Computed values

r2SCAN+rVV10 gives C8H14Cl2N2O2Pd (space group P-1) a distance between the nearest hydrogen and carbon atoms of 1.09 Å, a distance between the nearest nitrogen and carbon atoms of 1.28 Å, a distance between the nearest carbon and oxygen atoms of 1.33 Å, a distance between the nearest nitrogen and palladium atoms of 2.00 Å and a distance between the nearest palladium and chlorine atoms of 2.31 Å.
r²SCAN predicts that Pr6Fe13As (space group I4/mcm, No. 140) has a smallest iron–iron separation d_min of 2.43 Å, a distance between the nearest praseodymium and iron atoms of 3.04 Å and a distance between the nearest praseodymium and arsenic atoms of 3.25 Å.
r2SCAN+rVV10 predicts that C7H8BrCuNO (space group P-1, No. 2) has a distance between the nearest hydrogen and carbon atoms of 1.08 Å, a distance between the nearest nitrogen and carbon atoms of 1.34 Å, a distance between the nearest carbon and oxygen atoms of 1.41 Å, a distance between the nearest copper and oxygen atoms of 1.91 Å and a distance between the nearest copper and bromine atoms of 2.37 Å.
r2SCAN+U+rVV10 predicts that Cs3CoCl5 (space group I4/mcm, No. 140) has a distance between the nearest cobalt and chlorine atoms of 2.27 Å and a distance between the nearest cesium and chlorine atoms of 3.40 Å.
r2SCAN+rVV10 predicts that K2CeHfS4 (space group P2/m) has a distance between the nearest hafnium and sulfur atoms of 2.60 Å, a distance between the nearest cerium and sulfur atoms of 2.83 Å and a distance between the nearest potassium and sulfur atoms of 3.05 Å.
r2SCAN+rVV10 predicts that NaPb2LaI8 (space group P2/m, No. 10) has a distance between the nearest lead and iodine atoms of 3.13 Å, a distance between the nearest lanthanum and iodine atoms of 3.16 Å and a distance between the nearest sodium and iodine atoms of 3.16 Å.
r²SCAN predicts that LaPdIn4 (space group Cmcm, No. 63) has a distance between the nearest palladium and indium atoms of 2.65 Å, a smallest indium–indium separation d_min of 2.95 Å and a distance between the nearest lanthanum and indium atoms of 3.23 Å.
r2SCAN+rVV10 predicts that HgAuF5 (space group P-1, No. 2) has a distance between the nearest gold and fluorine atoms of 1.93 Å and a distance between the nearest mercury and fluorine atoms of 2.13 Å.
r2SCAN+rVV10 gives ZnIn2Te4 (zinc indium telluride) (space group P-42m, No. 111) a distance between the nearest zinc and tellurium atoms of 2.66 Å and a distance between the nearest indium and tellurium atoms of 2.80 Å.
r²SCAN predicts that K2ReH9 (potassium nonahydridorhenate) (space group P-62m, No. 189) has a distance between the nearest rhenium and hydrogen atoms of 1.67 Å and a distance between the nearest potassium and hydrogen atoms of 2.67 Å.
r2SCAN+rVV10 gives C16H13BrN2O2 (space group P-1) a distance between the nearest carbon and hydrogen atoms of 1.08 Å, a distance between the nearest carbon and oxygen atoms of 1.21 Å, a distance between the nearest carbon and nitrogen atoms of 1.32 Å, a smallest carbon–carbon separation d_min of 1.39 Å and a distance between the nearest carbon and bromine atoms of 1.90 Å.
r²SCAN predicts that NbW2Mo3 (space group Cmmm, No. 65) has a distance between the nearest tungsten and molybdenum atoms of 2.73 Å and a distance between the nearest niobium and molybdenum atoms of 2.75 Å.
r²SCAN predicts that LaPdCu (space group P-6m2, No. 187) has a distance between the nearest palladium and copper atoms of 2.53 Å and a distance between the nearest lanthanum and palladium atoms of 3.19 Å.
r2SCAN+U+rVV10 gives FeF3 (iron(III) fluoride) (space group R-3, No. 148) a distance between the nearest iron and fluorine atoms of 1.94 Å.
r2SCAN+rVV10 predicts that Po3Br (space group P-1) has a smallest polonium–polonium separation d_min of 2.96 Å and a distance between the nearest polonium and bromine atoms of 3.21 Å.
r²SCAN predicts that MoMn2 (space group P63/mmc) has a smallest manganese–manganese separation d_min of 2.36 Å and a smallest molybdenum–molybdenum separation d_min of 2.74 Å.
r2SCAN+U predicts that Ca2AlMoO5 (space group Cc) has a distance between the nearest aluminum and oxygen atoms of 1.75 Å, a distance between the nearest molybdenum and oxygen atoms of 2.08 Å and a distance between the nearest calcium and oxygen atoms of 2.26 Å.
r²SCAN predicts that Zr18Co5Sn4 (space group Pm, No. 6) has a distance between the nearest zirconium and cobalt atoms of 2.54 Å and a distance between the nearest zirconium and tin atoms of 2.98 Å.
r²SCAN gives Sc3MgRh (space group C2/m, No. 12) a distance between the nearest scandium and rhodium atoms of 2.75 Å and a distance between the nearest scandium and magnesium atoms of 3.07 Å.
r2SCAN+rVV10 predicts that RbAlThSe4 (space group P2_1/m, No. 11) has a distance between the nearest aluminum and selenium atoms of 2.34 Å, a distance between the nearest thorium and selenium atoms of 2.92 Å and a distance between the nearest rubidium and selenium atoms of 3.33 Å.
r2SCAN+rVV10 gives C10H8Cl4CuN2 (space group P-1, No. 2) a distance between the nearest hydrogen and carbon atoms of 1.08 Å, a distance between the nearest nitrogen and carbon atoms of 1.33 Å, a distance between the nearest carbon and chlorine atoms of 1.72 Å, a distance between the nearest nitrogen and copper atoms of 2.01 Å and a distance between the nearest copper and chlorine atoms of 2.27 Å.
r²SCAN predicts that Cu15Ga (space group P4/mmm) has a smallest copper–copper separation d_min of 2.52 Å and a distance between the nearest copper and gallium atoms of 2.55 Å.
r²SCAN predicts that Nd2GdAuO6 (space group P-1, No. 2) has a distance between the nearest gold and oxygen atoms of 2.00 Å, a distance between the nearest neodymium and oxygen atoms of 2.32 Å and a distance between the nearest gadolinium and oxygen atoms of 2.33 Å.
r²SCAN predicts that MgAg8 (space group I4/mmm, No. 139) has a smallest silver–silver separation d_min of 2.90 Å and a distance between the nearest magnesium and silver atoms of 2.90 Å.